| Compound | Case | Method | Remark | kB T² d ln k/dT for the reaction from the adsorbed state at 250 °C [eV] | log10 of the rate constant from the adsorbed state in s⁻¹ at 250 °C | log10 of the rate constant of the reverse reaction in s⁻¹ at 250 °C | log10 of the reaction probability at 250 °C |
|---|---|---|---|---|---|---|---|
| bare W(110) surface | reaction CH3S* + H2 → MeSH + H* at a full inhibitor layer of methanethiol (bound by MeSH → CH3S* + ½ H2; 8.1 per nm²), supercell area 1.48 nm², p_gas = 10 Pa | transition-state theory on rev-vdW-DF2//r²SCAN+rVV10 | r2SCAN+rVV10 missed its lab check on layers' densities and losses; a higher saddle may lie on the way | 1.32 | -1.8 | 7.8 | -15.0 |